DFT results

Zr8Ni (I4/mmm) / SOGGA / electronic DOS in a window of about ±0.2 eV centered on the Fermi energy 1.491 states/eV per atom